Computed values

Task: estimate the rev-vdW-DF2 result for the band of the antisymmetric N-H stretch of weakly hydrogen-bonded NH2 bonded to Si (4 modes per cell) at the reacting site before the step Ru(chd)(CO)3 → Ru(chd)(CO)2* + CO (chd = 1,3-cyclohexadiene) on β-Si3N4(0001) with 6.0 NH2 and 6.0 NH per nm² (1.5 nm² cell) (remark: such values missed their lab check in r2SCAN+rVV10).
Answer: harmonic wavenumber (intensity-weighted mean) 3491 cm-1

Q: What does DFT-r2SCAN give for nitrogen substituting for oxygen (NO) in B1 magnesia (charge +4, Cs symmetry, local vibrational mode: the 3rd highest of 4, mainly a stretch of Mg-N) (remark: its lab check passed, but had no case like this; may lie within the host's longitudinal optical band)?
A: The harmonic wavenumber is 737 cm-1 and the harmonic wavenumber (¹⁵N in place of ¹⁴N at the defect's N) is 735 cm-1.